Task: estimate the optB88-vdW//rev-vdW-DF2 result for the decomposition of surface-bound SiH2I2 to surface-bound SiH2I and I on Si-terminated MnP-type RhSi(011) (b < a < c) bearing a F precoverage of 10.1 per nm² (1.58 nm² surface supercell) (remark: the same calculation in rev-vdW-DF2 missed its lab check on clean surfaces' barriers; the surface itself rearranges; the layer rearranges into a lower form than its reference; the layer has a lower arrangement that the search missed; the barrier may be too high, as the path starts above the reactants' lowest state; counts from the reactant's rearranged layer; the top may be too high, as its layer is in a higher form than the reactant's; may include a further rebuilding of the surface).
Answer: activation barrier relative to the adsorbed reactant 3.22 eV